Simulation summary

| compound | space group | system | method | result |
|---|---|---|---|---|
| stannite CdCu2GeTe4 | - | +1.5% shear strain between [110] and [001] | DFT (r2SCAN) | mean nearest-neighbour distance 2.611 angstrom; shortest Cd nearest-neighbour distance 2.838 angstrom; longest center-to-vertex distance in the Cd coordination polyhedron 2.844 angstrom |
| GeSiO4 | Fdd2, no. 43 | +3% uniaxial strain along [001], other dimensions held | DFT (r2SCAN) | mean nearest-neighbour distance 1.639 angstrom; shortest Si nearest-neighbour distance 1.613 angstrom; longest center-to-vertex distance in the Si coordination polyhedron 1.632 angstrom |